First-principles data

[r2SCAN] Ni2In-type NiMnSi, external pressure of 6 GPa (remark: doubtful): cell volume per atom = 11.3 Å3/atom
[PBEsol] Cu2C2N2SeS (P3m1, trigonal): formation energy = 0.22 eV/atom